[HSE03] Mg5Sc3 (Cmmm), Nb substituting for Sc (14-fold site), 1 in 12: density of states within about 0.4 eV of the Fermi level = 0.670 states/eV per atom